Calculated properties

compound, space group, method, remark, theoretical band gap [eV]
ScNbN2, R-3m, r2SCAN, -, 0.00
InGaO2, Pbca, TASK, -, 1.47
Ho5Os2Te2, Cmcm, HSE06, 4f levels left out, 0.00
Rb2LiScCl6, Fm-3m, HSE06, -, 5.35